DFT-PBEsol gives Ta2FeZn (P4/mmm) (remark: without LO-TO splitting) a highest zone-center phonon of 211 cm-1.
mBEEF predicts that tetragonal Al$_3$Ag$_4$ (No. 107) (biaxially strained by +2.4% in the (001) plane) has a density of states within about 0.2 eV of the Fermi level of 0.401 states/eV per atom.
DFT-PBEsol predicts that orthorhombic Al$_3$Ga$_5$P$_8$ (No. 38) (uniaxial strain ε = -1% along [001]) has a volume of 20.2 Å³/atom.
hybrid DFT (HSE06) predicts that tetragonal Bi$_5$AlY$_4$ (No. 87) has a density of states within about 0.2 eV of the Fermi level of 0.275 states/eV per atom.
DFT (r2SCAN) gives bcc Nb (applied [110]–[001] shear of +3.6%) a mean distance to the nearest neighbour of 2.813 Å, a shortest distance from Nb to its first shell of neighbours of 2.813 Å and a longest distance from Nb to its first shell of neighbours of 2.910 Å.
hybrid DFT (HSE06) gives tetragonal Ti$_2$ZrPb$_3$O$_9$ (No. 123) a computed smallest direct gap of 2.765 eV.
PET-OMat-S (machine-learned potential) predicts that orthorhombic In$_2$AuNi$_2$Pd (No. 65) has a lowest optical phonon at the zone centre (negative if imaginary) of 40.97 cm⁻¹.
DFT-PBEsol predicts that Cu5Ge (R32) has a volume of 11.9 Å³/atom.
DFT (r2SCAN) predicts that tetragonal MoTi$_2$Si$_2$ (No. 127) has a density of 5.582 g/cm³, a mean distance to the nearest neighbour of 2.470 Å, a lattice constant a of 6.513 Å, a lattice constant c of 3.476 Å and a mean distance from the Ti site to its 6 nearest neighbours of 2.599 Å.
TASK gives tetragonal MoNa$_3$O$_4$ (No. 121) a largest spin moment on one atom of 0.749 μB.
OFR2 gives orthorhombic Zr$_2$Co$_2$Hf$_3$Si$_5$ (No. 25) a density of states within about 0.4 eV of the Fermi level of 0.674 states/eV per atom.
rVV10 gives monoclinic C$_2$H$_8$CaN$_2$O$_4$Te$_2$ (No. 14) (pressurized to 8 GPa) an electron effective mass of 1.60 m_e.
DD-r2SCANH gives tetragonal TaPb$_2$ScO$_6$ (No. 127) a computed band gap of 3.16 eV.
HSE06+D3(BJ) gives Ta2ZrS2Se4 (P3m1) (remark: doubtful: it includes the strain energy of another functional's geometry) a formation energy of -1.12 eV/atom.
DFT-PBEsol predicts that orthorhombic Mg$_2$Ni$_3$Pt$_3$ (No. 47) has a volume of 13.4 Å³/atom.
DFT (LDA) gives tetragonal Sn$_2$LaNaO$_6$ (No. 123) (remark: doubtful: it includes the strain energy of another functional's geometry) a formation energy of -2.42 eV/atom.
DFT-PBEsol predicts that rhombohedral Li$_4$NCl (No. 166) (biaxially strained by +3% in the (10$\bar{1}$0) plane) has an energy relative to the unstrained cell of 5.245 meV/atom and a mean in-plane stress, positive in tension of 2.535 GPa.
DFT-PBEsol gives tetragonal WTi$_2$P$_2$ (No. 127) a bulk modulus of 199 GPa.
r2SCAN+rVV10 gives tetragonal Ru$_4$Nb$_4$CN$_3$ (No. 107) a volume of 12.0 Å³/atom.
HSE12 gives tetragonal GaSc$_3$Y$_2$N$_6$ (No. 99) (pressurized to 5 GPa) a computed band gap of 1.54 eV.
DFT-PBEsol predicts that PbNiBiF (P4/nmm) has a density of states within about 0.2 eV of the Fermi level of 0.628 states/eV per atom.
BEEF-vdW gives Fe4CoPb2 (R-3m) a density of states within about 0.2 eV of the Fermi level of 0.575 states/eV per atom, a spin polarisation near the Fermi level of -23.01 % and a largest spin moment on one atom of 2.574 μB.
DFT-PBEsol gives monoclinic InAl$_2$GaCo$_3$ (No. 12) a computed band gap of 0.00 eV.
DFT (r2SCAN) gives tetragonal AlGaCu$_2$S$_4$ (No. 82) a hole mass (harmonic mean over directions) of 0.666 m_e.
PBEsol+DMFT predicts that hexagonal Ga$_3$Co$_2$Ti$_3$ (No. 189) has a largest lasting moment of a d shell in the paramagnet of 0.139 μB, a largest instantaneous moment of a d shell of 1.614 μB and a mass enhancement of the quasiparticles of 1.250.
DFT (r2SCAN) gives tetragonal PbFe$_5$ (No. 123) (AFM, alternating (110) planes) a volume of 14.5 Å³/atom.
hybrid DFT (HSE06) gives monoclinic Zn$_3$Cd$_2$Se$_3$Te$_2$ (No. 8) a density of 5.490 g/cm³, a mean distance to the nearest neighbour of 2.546 Å, a lattice constant a of 14.20 Å, a lattice constant b of 4.265 Å, a lattice constant c of 10.50 Å and a β of the conventional cell of 119.7 °.
DFT (LDA) predicts that monoclinic Pd$_3$CoFe$_2$ (No. 10) has a formation energy of 0.04 eV/atom.
DFT-PBEsol gives tetragonal FeMo$_4$Ti$_5$ (No. 123) a formation energy of -0.11 eV/atom.
DFT-PBEsol predicts that orthorhombic CuHSe (No. 40) has a shear modulus (Hill average) of 10.71 GPa, a Young's modulus (Hill average) of 29.80 GPa, a median energy of the optical transitions of 3.550 eV, a Poisson's ratio (Hill average) of 0.392 and a longitudinal speed of sound in a polycrystal of 3.323 km/s.
hybrid DFT (HSE06) gives tetragonal Al$_2$NiRu (No. 123) (biaxially strained by +3% in the (100) plane) a density of states within about 0.2 eV of the Fermi level of 0.147 states/eV per atom.
DFT (r2SCAN) gives monoclinic MnAg$_2$F$_6$ (No. 12) a magnetic moment of 0.33 μB/atom.